First-principles data

Fe2Ni (I4/mmm), at 1.5 GPa by DFT-PBEsol -> magnetization M 1.77 μB/atom
Ni₂PdPt (C2/m), +1% [100] uniaxial strain by BLYP -> magnetization M 0.53 μB/atom
ordered Cr₂S₁.₅Se₁.₅ (R3), +0.8% [0001] uniaxial strain by DFT (r2SCAN) -> magnetization M 0.00 μB/atom
Br₃InNi (Pnma) by DFT (LDA) -> magnetization M 0.39 μB/atom
Al₂CoRh (C2/m) by PW91 (remark: not the ground state) -> magnetization M 0.25 μB/atom
ReS₄W (P-6m2) by DFT-PBEsol -> magnetization M 0.00 μB/atom
CoCu (P3m1), (0001) in-plane biaxial strain of +1.5% by DFT (r2SCAN) -> magnetization M 0.90 μB/atom
CaCu5-type lanthanum pentanickel (P6/mmm), (0001) in-plane biaxial strain of +0.8% by DFT-PBEsol -> magnetization M 0.23 μB/atom
Co₇MgO₈ (Cm) by PBE+U -> magnetization M 0.19 μB/atom
Co₈MoNb₂Ti (P-4m2) by DFT-PBE -> magnetization M 0.33 μB/atom
Ag₅CoSn₂ (Pmm2), 2.5 GPa by DFT-PBE -> magnetization M 0.15 μB/atom
MnB2 (P6/mmm), +3% biaxial strain in the (0001) plane by AM05 -> magnetization M 0.00 μB/atom; vs expt.: unstrained MnB2 (AlB2 type, P6/mmm): saturation moment per atom = 0.0833 μB (bulk magnetic measurements)
Fe₂S₄Zn (Fd-3m) by DFT-PBE -> magnetization M 0.29 μB/atom
MnW (Cmmm) by PW91 -> magnetization M 0.61 μB/atom
CdMn₃Se₄ (P3m1) by DFT (r2SCAN) -> magnetization M 1.88 μB/atom
CsRbVO3 (Cmce) by DFT (r2SCAN) -> magnetization M 0.00 μB/atom